Simulation summary

HSE06 predicts that YSc4InN6 (space group Pm) has an average volume per atom of 12.0 Å^3/atom.

N12 predicts that the beryllium osmium silicide BeOsSi (space group #107) has a conduction-band effective mass of 0.56 m_0.

GGA-PBEsol gives CoSn<sub>2</sub> intermetallic (space group #140) (-3% [110] uniaxial strain) a lowest zone-center optical phonon frequency (negative if imaginary) of 103.3 cm-1.

GGA-PBEsol gives the cesium potassium lanthanum iodide Cs<sub>2</sub>KLaI<sub>6</sub> (space group #225) an average volume per atom of 52.0 Å^3/atom.

LDA gives HfCuNiAl intermetallic (space group #216) a computed energy band gap of 0.00 eV.

PET-MAD-S 1.6 (machine-learned potential) gives AgHg2InTeSe3 (space group Cm) an isotropic shear modulus μ (Hill approximation) of 12.21 GPa, a VRH Young's modulus of 33.42 GPa, an ω<sub>max</sub>(Γ) of the simulation cell of 192.7 cm-1, an alloy formation enthalpy from the I-42m parent compounds AgHg<sub>2</sub>InSe<sub>4</sub> and AgHg<sub>2</sub>InTe<sub>4</sub> of 4.385 meV per atom, a Poisson's ratio (Hill) of 0.368 and a polycrystalline longitudinal elastic wave velocity v<sub>l</sub> of 2.935 km/s.

r²SCAN gives the sodium silver scandium chloride Na<sub>2</sub>AgScCl<sub>6</sub> (space group #148) a m<sub>h</sub>* (harmonic average over directions) of 1.755 m_0, an ω<sub>max</sub>(Γ) of the simulation cell of 288.0 cm-1 and an alloy formation enthalpy from the R-3 parent compounds Na<sub>3</sub>ScCl<sub>6</sub> and Ag<sub>3</sub>ScCl<sub>6</sub> of 4.586 meV per atom.

GGA-PBEsol predicts that Ni<sub>2</sub>Cu<sub>2</sub>Al intermetallic (space group #139) (-2% isotropic strain within the (001) plane) has an average volume per atom of 11.2 Å^3/atom.